First-principles data

With HSE, we obtain for a Ge dopant on a Si site next to a S dopant on an O site in α-quartz SiO2 (charge -1, spin 1/2, about C1 symmetry, nucleus: S with 1 Si at 2.03 Å and 1 Ge at 2.39 Å, part of the defect, 2.39 Å from the atom with the most spin) (remark: a lower, rearranged state exists; the isotropic part lacks core polarization) a smallest-magnitude principal value of the ³³S hyperfine tensor of 16.7 MHz, a ³³S A-tensor eigenvalue with the middle absolute value of 16.9 MHz and a ³³S HFC tensor principal component (largest in magnitude) of 115 MHz.